| Crystal | Space group | Theory | ΔH_f [eV atom⁻¹] |
|---|---|---|---|
| Ge₃As₂P | C2/m | r2SCAN+D3(BJ) | -0.04 |
| TlCoBiCl₆ | P312 | DFT-PBEsol | -0.87 |